| Formula | Symmetry | Case | Functional | Remark | Result |
|---|---|---|---|---|---|
| amorphous Ta2O5 with a surface OH density of 4.7 nm⁻² | - | etch step *Ta + *OH + HF(g) + HF(g) → *Ta-F + HF(g) + H2O(g) (HF turning OH into H2O, with a second HF as the proton's relay), at a site with one Ta that starts bonded to O at 1.88, O at 1.89, O at 1.90, O at 1.91 and O at 2.05 Å, 1.27 nm² cell | r²SCAN+rVV10 | one patch of a glass that a learned potential made; the surface is metastable, as it has a lower form | Ta-F distance at the transition state (a bond that the reaction forms) 2.90 Å; F-H distance at the transition state (a bond that the reaction forms) 1.56 Å; O-H distance at the transition state (a bond that the reaction forms) 1.49 Å; F-H distance at the transition state (a bond that the reaction breaks, shorter of two) 0.96 Å; F-H distance at the transition state (a bond that the reaction breaks, longer of two) 0.98 Å; O-Ta distance at the transition state (a bond that the reaction breaks) 1.97 Å |
| Pca2_1 Hf0.5Zr0.5O2(111) ferroelectric capacitor with Pt(111) electrodes under short-circuit boundary conditions | - | 6 cation planes thick, ordered alloy, fcc Pt strained to fit the film, abrupt single-domain model, polarization counted from cubic fluorite, with 1 O added for each outermost cation at its top interface, polarized toward the top interface | RPBE on r²SCAN+rVV10 geometries | not checked against measurements; an electrode reconstructed | out-of-plane electric field in the film (negative if it opposes the polarization) 4.6 MV/cm |
| clean Ir(111) | - | surface Ir atom (bonded to 9 Ir, and to Br and Ti of the adsorbate; 0.1 Å above the adsorbate-free surface's top heavy atom; one of 3 alike) beside intact adsorbed TiBr4, surface coverage 0.98 nm⁻² | r²SCAN+rVV10 | - | shortest bond length Ir-Ir 2.70 Å; longest bond length Ir-Ir 2.78 Å; bond length Ir-Br (to the adsorbate) 2.54 Å; bond length Ir-Ti (to the adsorbate) 3.30 Å |
| hydroxylated (001) surface of anatase TiO2 with 4.7 terminal OH groups per nm² | - | surface Ti atom (bonded to 5 O, and to O of the adsorbate; 1.6 Å below the adsorbate-free surface's top heavy atom) beside intact adsorbed BuOH, surface coverage 0.78 nm⁻² | HSE06 ΔSCF on r²SCAN+rVV10 geometries | the real surface's full reconstruction is left out; less sure for a transition metal in a compound | core-level Ti 2p3/2 binding-energy shift (relative to the substrate's own line) 0.01 eV |
| clean GaAs(111)B-(2×2) surface | - | reaction SiH4(g) → SiH3* + H* (dissociative adsorption) at two atoms of one trimer (bare As and bare As), surface supercell of 1.66 nm² | transition-state theory on r²SCAN+rVV10 | this method missed its lab check on barriers; a lower path may exist | log10 of the rate of crossing the barrier in s⁻¹ (from the gas at 1 Torr, per free site, 400 °C) -9.7; log10 of the rate of crossing the barrier in s⁻¹ (from the gas at 1 Torr, per free site, 550 °C) -7.3; log10 of the rate of crossing the barrier in s⁻¹ (from the gas at 1 Torr, per free site, 700 °C) -5.6; log10 of the rate constant of crossing the barrier in s⁻¹ (from the adsorbed state, 400 °C) -2.6 |
| wurtzite AlN | P63mc | Zn on Al's site next to interstitial H, net spin 0 μB at charge 0 and 1 μB at charge -1, in a metastable form at charge 0 | r²SCAN | one charge is never the lowest (negative U); such values missed their lab check | relaxation energy (charge 0, from the geometry of charge -1) 3.94 eV |
| InGaZnO4 (amorphous, low density, 5.24 g/cm³) | - | O atom (neighbours Ga at 1.91 Å (which has 4 O), Ga at 1.91 Å (4 O), In at 2.33 Å (5 O), In at 2.42 Å (6 O)), pristine structure from quench run 5, 1 eV line broadening, absolute energy scale set by the measured peak of ZnO | LAK with a full core hole on r²SCAN geometries | not checked against measurements; a learned potential made the glass | peak cross-section of the O K-edge absorption (1st of 2 peaks) 1.15 Mb; peak cross-section of the O K-edge absorption (2nd of 2 peaks) 0.71 Mb |
| amorphous oxide with a metal composition of In:Ga:Zn = 1:3:6 | - | O atom (bonded to 1 In, 1 Ga and 1 Zn; 2.99 Å from the defect) at an O vacancy holding two H (charge 0; as two H on metals; the missing O was bonded to 1 Ga and 3 Zn; nearest metals Ga at 1.6 Å, Zn at 2.1 Å, Zn at 2.2 Å, Zn at 2.7 Å and Zn at 3.4 Å) | r²SCAN | not checked against measurements; a learned potential made the glass; with the core hole its sign may differ | initial-state O 1s binding-energy shift (relative to its element's mean in the defect-free film) -0.36 eV; initial-state O 1s binding-energy shift (relative to the same atom without the defect) -0.31 eV |
| H-terminated 4H-SiC(0001) (one H per top Si) with 12.2 H per nm² replaced by I | - | cell area 0.98 nm² | r²SCAN+rVV10 | a rebuilt layer, which a real surface needn't reach; from a provisional projection; on the hexagonally stacked one of this polytype's two terraces | mean ICOHP of the intact back bonds to Si before the modification (surface C bonded to 1 I of the added atoms) -7.08 eV; mean ICOHP of the intact back bonds to Si after the modification (surface C bonded to 1 I of the added atoms) -7.02 eV |
| clean Ti(0001) | - | ordered monolayer of the phosphonic acid C18H39O3P (R-PO(OH)2 → RPO3H* + ½ H2, R = octadecyl), areal density 4.49 nm⁻², 1-molecule supercell | rev-vdW-DF2 | r2SCAN+rVV10's magnetism here may be an artefact; without spin, though the layer may be magnetic | number of gauche bonds in the tails 0 per cell; mean number of bonds to the surface 4 per molecule; mean bond length from the molecule's O to the surface's Ti 2.18 Å |
| InSb (F-43m) with Si on 6.25% of the Sb sites (9.0×10²⁰ cm⁻³) | - | periodic array of neutral dopants, at the undoped r2SCAN+rVV10 lattice, no spin-orbit coupling | LAK on r²SCAN geometries | not checked against measurements | Fermi level below the valence band edge (undoped host with as many holes in jellium) 0.303 eV |
| loss of one H atom from adsorbed (CH3)3CNH2 to the Rh(111) surface, leaving CH3C(CH2)(CH3)NH2* and H*, at a PF3 precoverage of 3.0 per nm² | - | A = 1.01 nm² | harmonic transition-state theory on rev-vdW-DF2 | this method missed its lab check on clean surfaces' barriers; any barrier to entering the layer is left out; may be too fast, as any rise to the separated fragments isn't counted | log10 of the reaction probability per collision from the gas (300 °C, if the layer doesn't block it) 0.0 |
| alpha-alumina | No. 167 | vacancy–magnesium defect pair (v_Al–Mg_Al), minimum-energy configuration at every charge state | r²SCAN | the pair may not be bound; the supercell may bias an open shell's anisotropy; not checked against measurements | lowest principal value of the elastic dipole (positive if it expands the crystal) (charge -3, Fermi level at the valence band top) 5.8 eV; middle principal value of the elastic dipole (positive if it expands the crystal) (charge -3, Fermi level at the valence band top) 21.6 eV; highest principal value of the elastic dipole (positive if it expands the crystal) (charge -3, Fermi level at the valence band top) 25.5 eV |
| otherwise adsorbate-free GaSb(110) surface | - | reaction Cl* + H* → HCl(g) (recombinative desorption) at two top atoms that face each other across a trough (Ga-Cl and Sb-H), surface supercell of 1.58 nm² | r²SCAN+rVV10 | - | Bader charge of the reacting Ga atom at the transition state 0.51 e; Bader charge of the reacting Sb atom at the transition state -0.31 e; Bader charge of the reacting H atom at the transition state 0.18 e; Bader charge of the reacting Cl atom at the transition state -0.51 e |
| an interstitial O2 molecule in amorphous In-Ga oxide (In:Ga = 1:5) | - | mean over sites beside voids | r²SCAN | a learned potential made the glass; not checked against measurements, and a related check on crystals missed | transition level below conduction band (0/-2) 0.67 eV; transition level below conduction band (0/-1) 0.83 eV; transition level below conduction band (-1/-2) 0.52 eV |
| Ge(110), with one H on each top Ge atom, after adsorbing 0.7 HF per nm² | - | 1.36 nm² cell | r²SCAN+rVV10 | a rebuilt layer, which a real surface needn't reach | number of broken back bonds in the cell 1 |
| cadmium telluride | No. 216 | (111)[-1-12] shear loading, all other σ_ij = 0 | RPBE | - | true shear stress (at 21% shear strain) 2.47 GPa; true shear stress (at 24.5% shear strain) 2.86 GPa |
| h-BN | P63/mmc | Al on B's site next to Be on B's site, at the measured lattice, charge +1, spin 1, about C1 symmetry, nucleus: N with 1 B at 1.42 Å, 1 Be at 1.58 Å and 1 Al at 1.79 Å, with the most spin | r²SCAN on HSE06 geometries | - | quadrupole coupling eQVzz/h of ¹⁴N 4.64 MHz; net spin on the atom (in its Voronoi cell) 0.658 electrons |
| Ti adatom on Si/Ti-terminated C54 TiSi2(100) | - | as-cut bulk termination, a the shortest axis, c the longest axis | r²SCAN | not checked against measurements; may depend on the cell's size; may not be converged with the cell's size; uses lower magnetic states in which it wasn't relaxed; this ideal face wouldn't be stable in equilibrium | effective formation energy (against the bulk, stoichiometric crystal at 300 °C) -0.33 eV |
| SiO2/Si3N4 | - | O atom (bonded to 2 Si at 1.63 to 1.70 Å with an angle of 132°; 1.6 Å from the defect's centre; 0.7 Å into the amorphous Si3N4 from the interface) at a regular Si atom (as a self-trapping site) (charge -2; 1.0 Å into the amorphous Si3N4 from the interface) in a stack | r²SCAN ΔSCF on HSE06 geometries | atoms' shifts narrowly missed their lab check; one small model of the interface; a lower structure may be missing; includes this model's interface dipole | core-level O 1s binding-energy shift (relative to the mean line inside the amorphous SiO2 without the defect) -2.45 eV |
| polar orthorhombic (Pca21) Hf0.5Zr0.5O2 with Sc on 6.25% of the cation sites and Cl on 3.12% of the anion sites | - | stress-free, one quasi-random Hf15Zr15Sc2O62Cl2 cell, uniform polarization reversal with the polar and spacer layers swapping roles | GGA-PBEsol | not checked against measurements | switching barrier 80.5 meV per formula unit; energy of the reversed state relative to the start, with the dopants left in place 58.9 meV per formula unit; spontaneous polarization (half the charge switched along c) 49.0 μC/cm² |
| ferroelectric orthorhombic hafnium oxide | - | vacancy–silicon defect pair (v_O–Si_Hf), charge +2, at a 3-fold site of O, C1 symmetry, local vibrational mode: the 2nd highest of 2, mainly a stretch of O-Si | r²SCAN | its lab check passed, but had no case like this; the structure may be metastable in r2SCAN; may lie within the host's longitudinal optical band | harmonic wavenumber 829 cm-1; harmonic wavenumber (³⁰Si in place of ²⁸Si at the defect's Si) 820 cm-1; harmonic wavenumber (¹⁸O in place of ¹⁶O at an O 1.67 Å from the defect's Si) 814 cm-1 |
| monolayer of MoS2 | - | one impact of a neutral 50 eV Ar atom, incident at 75° from the normal, on a line that passes 1.74 Å from S at the top and 1.81 Å from S at the top, slab at 0 K, depths below the host's highest atom, negative above it | r²SCAN molecular dynamics | one trajectory, not a mean | distance from the projectile to its nearest atom (at 0.8 fs) 3.76 Å; distance from the projectile to its nearest atom (at 5 fs) 3.48 Å; distance from the projectile to its nearest atom (at 9.2 fs) 3.31 Å; distance from the projectile to its nearest atom (at 13.4 fs) 3.26 Å; distance from the projectile to its nearest atom (at 17.6 fs) 3.16 Å; distance from the projectile to its nearest atom (at 21.8 fs) 2.85 Å |
| cubic aluminum antimonide | - | interstitial zinc atom (Zn_i), neutral point defects, number density 1·10²⁰ cm⁻³ | PBEsol (partly with r²SCAN force constants) + T-matrix and Boltzmann transport | the same calculation in r2SCAN missed its lab check | lattice thermal conductivity at 200 K 28.8 W/(m K); lattice thermal conductivity at 400 K 16.3 W/(m K); lattice thermal conductivity at 600 K 11.3 W/(m K) |
| aqueous cleavage of the Si-O bond of Si(CH=CH2)(CH3)2-OSiH3 (a cluster model of a silylated oxide or low-k film) by HF with H3O⁺ | - | 3 extra explicit H2O, [preassociated etchant] = 1 M, direct route, no adduct | LC-ωPBE-D3(BJ)/SMD//B3LYP-D4 | this method missed its lab check | Gibbs energy of the reactant complex relative to the separated reactants (25 °C) 26.2 kJ/mol; Gibbs energy of the transition state relative to the separated reactants (Si-F forms, Si-O breaks and 3 H transfers, 25 °C) 82.8 kJ/mol; Gibbs energy of the product complex relative to the separated reactants (25 °C) 16.5 kJ/mol |
| bare, unpassivated (100) TiN | - | C atom (in CH3Cl2Si; bonded to 3 H and Si) of reacted SiMeCl3 (split into CH3Cl2Si (on Ti) and Cl (on Ti)), surface coverage 0.86 nm⁻² | r²SCAN on r²SCAN+rVV10 geometries | other products may be lower | Bader charge of C (ground state) -0.74 e |
| interstitial H in amorphous In-Sn oxide (In:Sn = 5:1) | - | 155-atom sample no. 5, Fermi level at the conduction band minimum, against ½H2 | HSE06 (relaxed in HSE06) | a learned potential made the glass; not checked against measurements | formation energy at the most stable site (charge +1) -1.64 eV; formation energy at the most stable site (charge -1, counting only the hydride at -1) 1.53 eV; formation energy at the most stable site (charge -1, as a hydroxyl beside two trapped electrons) 0.80 eV |
| amorphous oxide with a metal composition of In:Ga:Zn = 2:1:3 | - | Ga atom (neighbours O at 1.85, 1.92, 1.96, 1.99 and 2.00 Å; nearest metal Zn at 2.85 Å), undefected host, quenched structure no. 6 | r²SCAN ΔSCF | not checked against measurements; a learned potential made the glass | core-level Ga 2p binding-energy shift (relative to its element's mean in the defect-free film) -0.30 eV |
| N2H4 on Mo(321) with 6.3 preadsorbed I atoms per nm² | - | A = 1.11 nm² | rev-vdW-DF2 | this method missed its lab check on clean surfaces | adsorption energy (negative if bound) -1.39 eV; change in adsorption energy from the clean surface (positive if weaker) 0.48 eV |
| amorphous Ga2O3 | - | Ga atom (with a share of the trapped electrons; neighbours O at 1.85, 1.89 and 1.92 Å; nearest metal Ga at 2.41 Å; 5.18 Å from the defect) at interstitial H (charge -1; as a hydroxyl; nearest metals Ga at 2.4 Å, Ga at 2.6 Å, Ga at 2.8 Å, Ga at 2.8 Å and Ga at 2.9 Å) | r²SCAN ΔSCF | not checked against measurements; a learned potential made the glass; metals trap two of the electrons; without the cell's charged background, about 0.2 eV higher per unit of positive charge | core-level Ga 2p binding-energy shift (relative to its element's mean in the defect-free film) -0.37 eV |
| clean Ni(111) | - | ordered monolayer of the thiol C8H18S (R-SH → RS* + ½ H2, R = octyl), areal density 3.85 nm⁻², 1-molecule supercell | rev-vdW-DF2 | not checked against measurements | reaction energy per molecule (from the uncoated surface and the gas, negative if favourable) -2.27 eV; reaction energy per area (from the uncoated surface and the gas, negative if favourable) -8.7 eV/nm²; work function of the uncoated surface 5.37 eV |
| oxygen-transfer redox reaction Pt(CH3)2(CO)(g) + N2O(g) → PtO(CH3)2(CO)(g) + N2(g) | - | - | transition-state theory with Eckart tunneling on ωB97M-V//ωB97X-D3(BJ) | this method missed its lab check on rates; a lower saddle may exist; a far lower saddle may exist | log10 of the reaction probability per collision (100 °C, high-pressure limit) -23.0; log10 of the reaction probability per collision (200 °C, high-pressure limit) -18.9; log10 of the reaction probability per collision (300 °C, high-pressure limit) -16.2; log10 of the reaction probability per collision (400 °C, high-pressure limit) -14.3 |